{"formula": "glassy Hf2Si2O5N2", "case": "reaction Hf-N + NH3 → Hf-NH2 + H-N of one molecule with one Hf-N bond, at one 2.33 Å bond picked as typical, with the attacked Hf bonded to 6 O and 1 N, and the leaving N to 1 Si and 3 Hf at angles of 90°, 101° and 114° to the bond, in the product", "xc": "r2SCAN+rVV10", "remark": "a learned potential made the glass; other bonds change too", "internuclear distance r between the attacked hafnium and the leaving nitrogen [Å]": 3.57, "internuclear distance r between the attacked hafnium and the nitrogen of the attacking molecule [Å]": 2.06, "separation of the migrating hydrogen from the molecule-derived nitrogen [Å]": 3.70, "N(leaving)–H(transferred) distance [Å]": 1.03}